## L10 VPt, (110) surface plane, 9.4 Å film
LDA (VWN) results
remark: doubtful: it includes the strain energy of another functional's geometry
surface energy: 3.15 J/m²

## Pt3Al (P4/mbm), lithium atom occupying an aluminum lattice site, 1 in 8
SG4 results
remark: doubtful: it includes the strain energy of another functional's geometry
substitution energy: 1.54 eV

## Pt4Pd3Al (C2/m), Zn substituting for Al, 1 in 4
MS0 results
density of states within about 0.4 eV of the Fermi level: 0.920 states/eV per atom

## Cs2AsF5 (I4mm), (100) surface plane, 13.2 Å film
r2SCAN results
surface energy: 0.18 J/m²

## CaAuZn2Ge (I4mm), neutral vacant zinc site, 25-atom cell
optB86b-vdW results
density of states within about 0.4 eV of the Fermi level: 0.391 states/eV per atom

## TiTaMoRh (F-43m), (110) surface plane, 6.6 Å film
HSEsol+SOC results
theoretical band gap: 0.00 eV

## Rb2TeO2F4 (C2/m), (110) surface, 10.4 Å film
HSE06 results
theoretical smallest direct gap: 5.282 eV

## LuH2O2Cl (Pnma), S substituting for Cl, 1 in 8
HSE06 results
theoretical widest gap near the Fermi level: 3.323 eV
theoretical gap between filled and empty levels: 1.815 eV
net spin moment of the cell: 1 μB
largest spin moment on one atom: 0.676 μB

## CsLaCdTe3 (Cmcm), neutral lanthanum on the cadmium site, 36-atom cell
AM05 results
net spin moment of the cell: 1 μB
largest spin moment on one atom: 0.192 μB

## Hf2Fe7 (C2/m), neutral vacant iron site (site 1 of 3), 36-atom cell, Hf-rich
SevenNet-l3i5 (machine-learned potential) results
formation energy: 1.29 eV

## Fe3Ni5 (R3m), (11-20) surface plane, 4.9 Å film
N12 results
remark: doubtful: it includes the strain energy of another functional's geometry
surface energy: 2.53 J/m²

## V5Sn (Cmmm)
PET-OMAD-S (machine-learned potential) results
volume: 14.1 Å³ per atom